[harmonic transition-state theory on r2SCAN+rVV10//rev-vdW-DF2] surface reaction Pt(CH3)2(CO)2(a) → Pt(CH3)(CO)2(a) + CH3(a) over Si-terminated PtSi(011) (axes b < a < c) (remark: the same calculation in rev-vdW-DF2 missed its lab check on barriers; it probably has a faster way to split): log10 k_fwd (s⁻¹) at 200 °C = 9.5, log10 k_fwd (s⁻¹) at 300 °C = 9.9, log10 k_fwd (s⁻¹) at 400 °C = 10.3, log₁₀(k_−1/s⁻¹), reverse step, per site with θ = 1 for each reacting adsorbate, T = 300 °C = -4.7, log10 of the probability of reaction per surface impingement from the gas at 300 °C = 0.0
[harmonic transition-state theory on r2SCAN+rVV10//rev-vdW-DF2] the reaction H2* → 2 H* on Mo(110) (remark: the same calculation in rev-vdW-DF2 missed its lab check on barriers; it probably has a faster way to split): log10 k_fwd (s⁻¹) at 200 °C = 13.0, log10 k_fwd (s⁻¹) at 300 °C = 13.1, log10 k_fwd (s⁻¹) at 400 °C = 13.1, log₁₀(k_−1/s⁻¹), reverse step, per site with θ = 1 for each reacting adsorbate, T = 300 °C = 3.8, log10 of the probability of reaction per surface impingement from the gas at 300 °C = 0.0
[harmonic transition-state theory on r2SCAN+rVV10//rev-vdW-DF2] chlorine transfer from adsorbed SiBrCl3 to the Si-terminated TiSi(210) surface (b < c < a setting) to form adsorbed SiBrCl2 (remark: the same calculation in rev-vdW-DF2 missed its lab check on barriers): log10 k_fwd (s⁻¹) at 200 °C = 7.6, log10 k_fwd (s⁻¹) at 300 °C = 8.4, log10 k_fwd (s⁻¹) at 400 °C = 9.0, log₁₀(k_−1/s⁻¹), reverse step, per site with θ = 1 for each reacting adsorbate, T = 300 °C = -6.2, log10 of the probability of reaction per surface impingement from the gas at 300 °C = -2.6
[harmonic transition-state theory on optB88-vdW//rev-vdW-DF2] dissociation of adsorbed CH3NCH2 into adsorbed CH3NCH and H on the Si/Ti-terminated Ti5Si3(0001) surface (remark: the same calculation in rev-vdW-DF2 missed its lab check on barriers; the program warned about an electronic state): log10 k_fwd (s⁻¹) at 200 °C = 9.7, log10 k_fwd (s⁻¹) at 300 °C = 10.3, log10 k_fwd (s⁻¹) at 400 °C = 10.8, log₁₀(k_−1/s⁻¹), reverse step, per site with θ = 1 for each reacting adsorbate, T = 300 °C = -3.6, log10 of the probability of reaction per surface impingement from the gas at 300 °C = 0.0
[harmonic transition-state theory on r2SCAN+rVV10//rev-vdW-DF2] reaction O2* → 2 O* on Sc/Si-terminated ScSi(010) (axes c < a < b) (remark: the same calculation in rev-vdW-DF2 missed its lab check on barriers; the program warned about an electronic state; it probably has a faster way to split): log10 k_fwd (s⁻¹) at 200 °C = 9.5, log10 k_fwd (s⁻¹) at 300 °C = 10.1, log10 k_fwd (s⁻¹) at 400 °C = 10.5, log₁₀(k_−1/s⁻¹), reverse step, per site with θ = 1 for each reacting adsorbate, T = 300 °C = -25.4, log10 of the probability of reaction per surface impingement from the gas at 300 °C = 0.0
[harmonic transition-state theory on optB88-vdW//rev-vdW-DF2] surface reaction cyclo[C(CHC)CCHCHCH](a) → CCHCHCHCCHC(a) on the Rh(211) facet (remark: the same calculation in rev-vdW-DF2 missed its lab check on barriers): log10 k_fwd (s⁻¹) at 200 °C = 3.5, log10 k_fwd (s⁻¹) at 300 °C = 5.2, log10 k_fwd (s⁻¹) at 400 °C = 6.5, log10 of the reverse rate constant in s⁻¹ at 300 °C = 2.9
[harmonic transition-state theory on r2SCAN+rVV10//rev-vdW-DF2] reaction Ni(CH2CHCH2)* + H* → Ni* + CH3CHCH2* on Ni-terminated δ-Ni2Si(100) (axes b < a < c) (remark: the same calculation in rev-vdW-DF2 missed its lab check on barriers; the saddle is only one stage's, and another may be higher; DFT didn't follow the whole path): 200 °C forward rate constant per site at unit coverages, log10(k/s⁻¹) = 8.3, 300 °C forward rate constant per site at unit coverages, log10(k/s⁻¹) = 9.1, 400 °C forward rate constant per site at unit coverages, log10(k/s⁻¹) = 9.7, log₁₀(k_−1/s⁻¹), reverse step, per site with θ = 1 for each reacting adsorbate, T = 300 °C = 9.8
[harmonic transition-state theory on rev-vdW-DF2] acac* + N2H4* → Hacac* + NH2NH* on Ir(211), Hacac: acetylacetone (enol), acac: acetylacetonate (remark: this method missed its lab check on barriers): 200 °C forward rate constant per site at unit coverages, log10(k/s⁻¹) = 2.8, 300 °C forward rate constant per site at unit coverages, log10(k/s⁻¹) = 4.7, 400 °C forward rate constant per site at unit coverages, log10(k/s⁻¹) = 6.0, log₁₀(k_−1/s⁻¹), reverse step, per site with θ = 1 for each reacting adsorbate, T = 300 °C = 6.2
[harmonic transition-state theory on optB88-vdW//rev-vdW-DF2] reaction Ir(CH3C(O)CHC(CH2)O)(acac)2* → Ir(acac)2* + CH3C(O)CHC(CH2)O* on Al/Ir-terminated IrAl(110), acac: acetylacetonate (remark: the same calculation in rev-vdW-DF2 missed its lab check on barriers; the barrier may be far too high, as the path may not begin at the reactant's lowest pose; only an estimate, as no saddle converged): log10 k_fwd (s⁻¹) at 200 °C = 13.0, log10 k_fwd (s⁻¹) at 300 °C = 13.1, log10 k_fwd (s⁻¹) at 400 °C = 13.1, log₁₀(k_−1/s⁻¹), reverse step, per site with θ = 1 for each reacting adsorbate, T = 300 °C = 2.5
[harmonic transition-state theory on r2SCAN+rVV10//rev-vdW-DF2] *CH3C(CH)OH → *CH2C(CH)OH + *H over Ni(111) (remark: the same calculation in rev-vdW-DF2 missed its lab check on barriers): log10 k_fwd (s⁻¹) at 200 °C = 6.2, log10 k_fwd (s⁻¹) at 300 °C = 7.3, log10 k_fwd (s⁻¹) at 400 °C = 8.0, log₁₀(k_−1/s⁻¹), reverse step, per site with θ = 1 for each reacting adsorbate, T = 300 °C = 5.0
[harmonic transition-state theory on rev-vdW-DF2] H transfer to the surface (Si3H8* → SiH3SiH2SiH2* + H*) on the Si-terminated C54-TiSi2(111) slab with a preadsorbed Si adlayer of 8.8 atoms nm⁻², cell cross-section 1.36 nm^2 (remark: this method missed its lab check on clean surfaces' barriers): log10 k_fwd (s⁻¹) at 200 °C = 4.0, log10 k_fwd (s⁻¹) at 300 °C = 5.3, log10 k_fwd (s⁻¹) at 400 °C = 6.3, log₁₀(k_−1/s⁻¹), reverse step, per site with θ = 1 for each reacting adsorbate, T = 300 °C = 0.8, log10 of the probability of reaction per surface impingement from the gas at 300 °C = -7.1
[harmonic transition-state theory on r2SCAN+rVV10//rev-vdW-DF2] the reaction CH3CH2C* → CH3CHC* + H* on Si-terminated hexagonal MoSi2(10-11) (remark: the same calculation in rev-vdW-DF2 missed its lab check on barriers): log10 k_fwd (s⁻¹) at 200 °C = 9.8, log10 k_fwd (s⁻¹) at 300 °C = 10.3, log10 k_fwd (s⁻¹) at 400 °C = 10.6, log₁₀(k_−1/s⁻¹), reverse step, per site with θ = 1 for each reacting adsorbate, T = 300 °C = 8.2
[harmonic transition-state theory on optB88-vdW//rev-vdW-DF2] reaction Ir(cyclo[CCHCHCHCH])(CO)2* → Ir(CO)2* + cyclo[CCHCHCHCH]* on Si-terminated IrSi(011) (axes b < a < c) (remark: the same calculation in rev-vdW-DF2 missed its lab check on barriers): log10 k_fwd (s⁻¹) at 200 °C = 7.0, log10 k_fwd (s⁻¹) at 300 °C = 8.2, log10 k_fwd (s⁻¹) at 400 °C = 9.1, log₁₀(k_−1/s⁻¹), reverse step, per site with θ = 1 for each reacting adsorbate, T = 300 °C = 5.1
[harmonic transition-state theory on rev-vdW-DF2] Al(CH3CH(CH2)CH3)2F* → Al(CH3CH(CH2)CH3)F* + CH3CH(CH2)CH3* on the Al/Ni-terminated NiAl(110) surface (remark: this method missed its lab check on barriers): log10 k_fwd (s⁻¹) at 200 °C = 8.4, log10 k_fwd (s⁻¹) at 300 °C = 9.1, log10 k_fwd (s⁻¹) at 400 °C = 9.6, log₁₀(k_−1/s⁻¹), reverse step, per site with θ = 1 for each reacting adsorbate, T = 300 °C = 10.6, log10 of the probability of reaction per surface impingement from the gas at 300 °C = 0.0
[harmonic transition-state theory on optB88-vdW//rev-vdW-DF2] the reaction HCN* → CN* + H* on W(110) (remark: the same calculation in rev-vdW-DF2 missed its lab check on barriers): log10 k_fwd (s⁻¹) at 200 °C = 1.8, log10 k_fwd (s⁻¹) at 300 °C = 3.8, log10 k_fwd (s⁻¹) at 400 °C = 5.3, log₁₀(k_−1/s⁻¹), reverse step, per site with θ = 1 for each reacting adsorbate, T = 300 °C = 2.7, log10 of the probability of reaction per surface impingement from the gas at 300 °C = 0.0
[harmonic transition-state theory on rev-vdW-DF2] acac* + HCOOH* → Hacac* + HCOO* on Co(0001), Hacac: acetylacetone (enol), acac: acetylacetonate (remark: this method missed its lab check on barriers): 200 °C forward rate constant per site at unit coverages, log10(k/s⁻¹) = 8.1, 300 °C forward rate constant per site at unit coverages, log10(k/s⁻¹) = 8.9, 400 °C forward rate constant per site at unit coverages, log10(k/s⁻¹) = 9.4, log₁₀(k_−1/s⁻¹), reverse step, per site with θ = 1 for each reacting adsorbate, T = 300 °C = 8.0
[harmonic transition-state theory on rev-vdW-DF2] reaction Ru(chd)(CO)3* → Ru(cyclo[CH2CHCHCHCHCH])(CO)3* + H* on Ru(0001) precovered with 1.3 chd per nm², 1.59 nm² cell, chd: 1,3-cyclohexadiene (remark: this method missed its lab check on clean surfaces' barriers; the search may have missed a lower arrangement of the layer; may be too fast, as any rise to the separated fragments isn't counted): log10 k_fwd (s⁻¹) at 200 °C = 9.9, log10 k_fwd (s⁻¹) at 300 °C = 10.7, log10 k_fwd (s⁻¹) at 400 °C = 11.3, log10 of the reactive uptake coefficient at 300 °C, excluding site blocking by the layer = 0.0
[harmonic transition-state theory on RPBE//rev-vdW-DF2] elementary step Al(CH3CH(CH2)CH3)(Cp)* → Al(CH3CH(CH2)CH3)* + (Cp)* on the mixed Al/Rh termination of RhAl(110): log10 k_fwd (s⁻¹) at 200 °C = 11.7, log10 k_fwd (s⁻¹) at 300 °C = 12.0, log10 k_fwd (s⁻¹) at 400 °C = 12.3, log₁₀(k_−1/s⁻¹), reverse step, per site with θ = 1 for each reacting adsorbate, T = 300 °C = 8.3
[harmonic transition-state theory on rev-vdW-DF2] TaBr* + NH2* formation from Ta(NH2)Br* on the (10-11) plane of ε-TaN with a terminating N layer (remark: this method missed its lab check on barriers): log10 k_fwd (s⁻¹) at 200 °C = 5.6, log10 k_fwd (s⁻¹) at 300 °C = 6.9, log10 k_fwd (s⁻¹) at 400 °C = 7.8, log₁₀(k_−1/s⁻¹), reverse step, per site with θ = 1 for each reacting adsorbate, T = 300 °C = 6.5
[harmonic transition-state theory on r2SCAN+rVV10//rev-vdW-DF2] reaction Co(CO)2* → Co(CO)* + CO* on Co/Si-terminated CoSi(100) precovered with 8.5 SiCl per nm², cell cross-section 1.17 nm^2 (remark: the same calculation in rev-vdW-DF2 missed its lab check on clean surfaces' barriers; the layer rearranges into a higher form than its reference, and a lower one may exist; the search may have missed a lower arrangement of the layer; only an estimate, as no saddle converged; the slab's lower magnetic state isn't used): log10 k_fwd (s⁻¹) at 200 °C = 7.2, log10 k_fwd (s⁻¹) at 300 °C = 8.2, log10 k_fwd (s⁻¹) at 400 °C = 8.9, log₁₀(k_−1/s⁻¹), reverse step, per site with θ = 1 for each reacting adsorbate, T = 300 °C = -2.1
[harmonic transition-state theory on r2SCAN+rVV10//rev-vdW-DF2] surface reaction CHCHCHCH_ads → CHCHCH_ads + CH_ads at the N/Ti-terminated (100) surface of TiN (remark: the same calculation in rev-vdW-DF2 missed its lab check on barriers): log10 k_fwd (s⁻¹) at 200 °C = -8.8, log10 k_fwd (s⁻¹) at 300 °C = -5.3, log10 k_fwd (s⁻¹) at 400 °C = -2.7, log₁₀(k_−1/s⁻¹), reverse step, per site with θ = 1 for each reacting adsorbate, T = 300 °C = 6.5
[harmonic transition-state theory on RPBE//rev-vdW-DF2] TaCl5 + SiCl3 → TaCl4 + SiCl4 reaction with all species adsorbed on Si-terminated TaSi2(10-12) (remark: the surface itself rearranges; the barrier may be far too high, as the path may not begin at the reactant's lowest pose; further bonds break past the saddle): 200 °C forward rate constant per site at unit coverages, log10(k/s⁻¹) = -10.1, 300 °C forward rate constant per site at unit coverages, log10(k/s⁻¹) = -6.2, 400 °C forward rate constant per site at unit coverages, log10(k/s⁻¹) = -3.5, log₁₀(k_−1/s⁻¹), reverse step, per site with θ = 1 for each reacting adsorbate, T = 300 °C = -6.0
[harmonic transition-state theory on rev-vdW-DF2] the reaction AlHF* → AlH* + F* on Al-terminated Al3Ta(110) (remark: this method missed its lab check on barriers): log10 k_fwd (s⁻¹) at 200 °C = 6.9, log10 k_fwd (s⁻¹) at 300 °C = 8.0, log10 k_fwd (s⁻¹) at 400 °C = 8.9, log₁₀(k_−1/s⁻¹), reverse step, per site with θ = 1 for each reacting adsorbate, T = 300 °C = 13.1
[harmonic transition-state theory on rev-vdW-DF2] reaction Ti(N(CH3)2)2Cl2* + H* → Ti(N(CH3)2)2Cl* + HCl* on Al-terminated Al3Ti(110) (remark: this method missed its lab check on barriers): 200 °C forward rate constant per site at unit coverages, log10(k/s⁻¹) = -6.1, 300 °C forward rate constant per site at unit coverages, log10(k/s⁻¹) = -2.7, 400 °C forward rate constant per site at unit coverages, log10(k/s⁻¹) = -0.3, log₁₀(k_−1/s⁻¹), reverse step, per site with θ = 1 for each reacting adsorbate, T = 300 °C = 6.7
[harmonic transition-state theory on RPBE//rev-vdW-DF2] reaction Zn(C2H5)(acac)* → Zn(acac)* + C2H5* on Cu(111), acac: acetylacetonate (remark: the reactant is unbound in this method, so this means little): log10 k_fwd (s⁻¹) at 200 °C = 13.0, log10 k_fwd (s⁻¹) at 300 °C = 13.0, log10 k_fwd (s⁻¹) at 400 °C = 13.0
[harmonic transition-state theory on r2SCAN+rVV10//rev-vdW-DF2] SiBr2N(CH3)2* → N(CH3)2* + SiBr2* on Si-terminated Mo3Si(110) (remark: the same calculation in rev-vdW-DF2 missed its lab check on barriers): log10 k_fwd (s⁻¹) at 200 °C = 7.0, log10 k_fwd (s⁻¹) at 300 °C = 8.2, log10 k_fwd (s⁻¹) at 400 °C = 9.0, log₁₀(k_−1/s⁻¹), reverse step, per site with θ = 1 for each reacting adsorbate, T = 300 °C = 10.4
[harmonic transition-state theory on RPBE//rev-vdW-DF2] AlH2(CH3)* → AlH2* + CH3* on Al-terminated RuAl(100): log10 k_fwd (s⁻¹) at 200 °C = -0.2, log10 k_fwd (s⁻¹) at 300 °C = 2.0, log10 k_fwd (s⁻¹) at 400 °C = 3.6, log₁₀(k_−1/s⁻¹), reverse step, per site with θ = 1 for each reacting adsorbate, T = 300 °C = 5.0, log10 of the probability of reaction per surface impingement from the gas at 300 °C = -0.2
[harmonic transition-state theory on optB88-vdW//rev-vdW-DF2] surface decomposition of CoH(PF3)4* to Co(PF3)4* + H* on the Si termination of CoSi2(111) (remark: the same calculation in rev-vdW-DF2 missed its lab check on barriers): log10 k_fwd (s⁻¹) at 200 °C = 5.1, log10 k_fwd (s⁻¹) at 300 °C = 6.6, log10 k_fwd (s⁻¹) at 400 °C = 7.6, log10 of the probability of reaction per surface impingement from the gas at 300 °C = -4.9
[harmonic transition-state theory on r2SCAN+rVV10//rev-vdW-DF2] the reaction CHNH2* → CHNH* + H* on Si-terminated NiSi2(111) (remark: the same calculation in rev-vdW-DF2 missed its lab check on barriers): log10 k_fwd (s⁻¹) at 200 °C = 6.3, log10 k_fwd (s⁻¹) at 300 °C = 7.4, log10 k_fwd (s⁻¹) at 400 °C = 8.2, log₁₀(k_−1/s⁻¹), reverse step, per site with θ = 1 for each reacting adsorbate, T = 300 °C = 6.2
[harmonic transition-state theory on r2SCAN+rVV10//rev-vdW-DF2] SiCl3N(CH3)2(ads) → SiCl2N(CH3)2(ads) + Cl(ads) on Si-terminated RhSi(011) (MnP type, axes b < a < c) (remark: the same calculation in rev-vdW-DF2 missed its lab check on barriers): log10 k_fwd (s⁻¹) at 200 °C = 7.2, log10 k_fwd (s⁻¹) at 300 °C = 8.1, log10 k_fwd (s⁻¹) at 400 °C = 8.7, log₁₀(k_−1/s⁻¹), reverse step, per site with θ = 1 for each reacting adsorbate, T = 300 °C = -6.7, log10 of the probability of reaction per surface impingement from the gas at 300 °C = -0.7